Computed values

Ti2HfB4 (space group Immm, no. 71), vanadium replacing titanium, substituted fraction x = 1/10; PET-OMat-S (machine-learned potential); substitution energy: 0.23 eV
Co2Pt2Ni7 (space group C2/m); HSE06; net magnetic moment: 0.96 μB per atom
Ti2GeO6 (space group P4_2/mnm, no. 136), (001) surface, 17.6 Å slab; r²SCAN+D3(BJ)-ATM; ionization potential: 6.16 eV
TiGeSe6 (space group P-1, no. 2), yttrium replacing titanium, substituted fraction x = 1/4; r²SCAN+D3(BJ)-ATM; calculated widest gap near the Fermi level: 0.263 eV; calculated gap between filled and empty levels: 0.000 eV
ZrSi3O8 (space group Cmmm, no. 65), neutral missing oxygen atom (next to 3 Si), relative to the pure elements, supercell of 24 atoms; SCAN+rVV10 (remark: doubtful: it includes the strain energy of another functional's geometry); formation energy: 6.64 eV
Ta2Ti2C3 (space group C2/m, no. 12), (001) surface, 15.5 Å slab; rMS-RPBEl; calculated band gap: 0.00 eV
FePt2Au (space group R-3m), (11-20) surface, 4.1 Å film; HSE12s; density of states within about 0.2 eV of the Fermi level: 0.329 states/eV per atom; spin polarisation near the Fermi level: 1.68 %; largest spin moment on one atom: 3.586 μB
Cu3Pd (space group P6_3/mmc, no. 194), neutral interstitial hydrogen atom, cell size N_atoms = 24; rev-vdW-DF2; density of states within about 0.4 eV of the Fermi level: 0.311 states/eV per atom